Calculated properties

PBEsol gives orthorhombic Pb<sub>3</sub>SnS<sub>2</sub>Se<sub>2</sub> (Pmm2) (remark: without LO-TO splitting) a highest zone-center phonon of 197 cm⁻¹.

PBEsol gives tetragonal YZr<sub>4</sub>O<sub>10</sub> (I4/m) (+3% shear strain between [110] and [001]) a density of states within about 0.4 eV of the Fermi level of 0.511 states/eV per atom, an energy relative to the unstrained cell of 2.045 meV/atom and a shear stress of 1.943 GPa.

HSE06 predicts that B2 TiRu (Pm-3m) (+0.75% uniaxial strain along [111]) has a calculated band gap of 0.0 eV. In experiments on unstrained TiRu (B2, Pm-3m), the band gap is 0 eV (a metal, no gap).

MS1 predicts that cubic Cs<sub>2</sub>MnI<sub>6</sub> (Fm-3m) has a magnetic moment of 0.3 μB per atom.

r2SCAN+D3(BJ) gives triclinic C<sub>48</sub>H<sub>20</sub>Cl<sub>4</sub> (P-1) (at 2 GPa) a lowest optical phonon at the zone centre (negative if imaginary) of 46.38 cm⁻¹.

PBEsol predicts that rhombohedral HgPb<sub>4</sub>S<sub>5</sub> (R-3m) has a calculated band gap of 0.4 eV.

optB88-vdW gives monoclinic C<sub>6</sub>H<sub>8</sub>N<sub>2</sub>O<sub>2</sub> (P2<sub>1</sub>/c) (+2.4% biaxial strain in the (001) plane) a hole mass (harmonic mean over directions) of 3.237 m_e.

PBEsol gives rhombohedral PtAgF<sub>6</sub> (R-3) (+1% uniaxial strain along [1-100]) a volume of 14 Å³ per atom.

r2SCAN+D3(BJ) gives trigonal Hf<sub>2</sub>VS<sub>2</sub>Se<sub>4</sub> (P-3m1) (-1.6% uniaxial strain along [0001]) a volume of 22 Å³ per atom.

PBEsol gives orthorhombic Mg<sub>6</sub>RhPt<sub>5</sub> (Cmmm) (-1.5% uniaxial strain along [010]) a volume of 15 Å³ per atom.

TPSSh gives Rb2Ag2HfSe4 (C222) a calculated band gap of 2.3 eV.

AM05 gives orthorhombic BaLaNSe (Pca2<sub>1</sub>) a calculated smallest direct gap of 1.330 eV.

HSE06 predicts that LaYbSe2S (Cmc21) (+1.5% uniaxial strain along [010]) (remark: 4f levels left out) has a calculated smallest direct gap of 1.751 eV, an energy relative to the unstrained cell of 1.106 meV/atom and a uniaxial stress, positive in tension of 0.945 GPa.

LAK predicts that tetragonal Zr<sub>4</sub>PtCu (I422) has a density of states within about 0.2 eV of the Fermi level of 0.951 states/eV per atom.

r2SCAN gives trigonal Fe<sub>2</sub>Co<sub>3</sub>Ge (P-3m1) a lattice constant a of 4.024 Å, a lattice constant c of 9.886 Å, a density of 8.653 g/cm³ and a mean distance to the nearest neighbour of 2.451 Å.

LDA gives monoclinic Hf<sub>2</sub>SnSiO<sub>8</sub> (P2/m) (remark: doubtful: it includes the strain energy of another functional's geometry) a formation energy of -3.1 eV per atom.

PBEsol predicts that NaRuO3 (R-3m) has a density of states within about 0.2 eV of the Fermi level of 0.510 states/eV per atom.

TASK gives trigonal PbCdZn<sub>2</sub>Se<sub>4</sub> (P3m1) an electron effective mass of 0.86 electron masses.

HISS predicts that tetragonal Pd<sub>4</sub>Ir<sub>4</sub>Si<sub>3</sub>Ge (I4mm) has a volume of 15 Å³ per atom.

PBE0-1/3 predicts that triclinic C<sub>12</sub>H<sub>10</sub>CuN<sub>12</sub> (P-1) (+1.5% biaxial strain in the (001) plane, other dimensions held) has a magnetic moment of 0.0 μB per atom.

PBEsol gives Co2B (I4/mcm) (+1.2% biaxial strain in the (001) plane) a calculated band gap of 0.0 eV. Experimentally, unstrained Co2B (I4/mcm) has a band gap of 0 eV (a metal, no gap).

SCAN gives orthorhombic Cs<sub>3</sub>SbO<sub>4</sub> (Imm2) an electron effective mass of 0.43 electron masses.

HSE06 predicts that rhombohedral KCN (R3m) (at 10 GPa) has a calculated band gap of 6.1 eV.

PET-OMat-S (machine-learned potential) predicts that monoclinic Ca<sub>8</sub>Te<sub>3</sub>SeH<sub>8</sub> (C2/m) has a formation energy of -1.0 eV per atom.